Simulation summary

Formula; Symmetry; Case; Functional; Remark; Highest zone-center phonon frequency [cm-1]
Cu2 Mg1 Sr1; #194; -; PBEsol; without LO-TO splitting; 305
MgZnO2; Pmmn; -; PBEsol; without LO-TO splitting; 527
Zn4S3Te; R3m; -3% uniaxial strain along [0001]; PET-OMAD-S (machine-learned potential); without LO-TO splitting; 347
Cu1 Zn3; #47; -; PBEsol; without LO-TO splitting; 209
Au1 Na1 O2; #63; -; PBEsol; without LO-TO splitting; 606
Pd1 Sn1; #194; -; r2SCAN; without LO-TO splitting; 215
AlB3N3As; Pm; -; SevenNet-l3i5 (machine-learned potential); without LO-TO splitting; 941
Au2Ga2Se3Te; C2; -; HSE06; without LO-TO splitting; 244